Calculated properties

thermal ALD of Ni on Ni(111) from Ni(CH2CHCH2)Cp, then CH3CH2I, then H2, doses: 10 Pa for 2 s then 100 Pa for 10 s then 100 Pa for 10 s, with 5 s purges by a mean-field microkinetic model on r2SCAN+rVV10//rev-vdW-DF2 (worse than guessing on published processes) (remark: this model missed its lab check; the model has no sink for the precursor's carbon, so any that stays limits growth; self-limited growth, with solid C favoured) => net Ni growth per cycle (200 °C) 0.54 atoms/nm²